According to LAK, Rh2Ru4TaTi (space group P4/mmm, no. 123) has a theoretical electronic band gap of 0.00 eV.
According to HSE06, AgF6Na (space group R-3, no. 148) (uniaxial strain ∥ [1-100]: +2%) has a theoretical electronic band gap of 3.59 eV.
At the HSE06 level, Cu2GeTe4Zn (space group I-4, no. 82) (biaxially strained by -1.5% in the (001) plane, cell otherwise fixed) shows a theoretical electronic band gap of 0.72 eV.
According to HSE06, Mo2W7 (space group P-3m1) (on the lattice of Ti2W7) has a theoretical electronic band gap of 0.00 eV.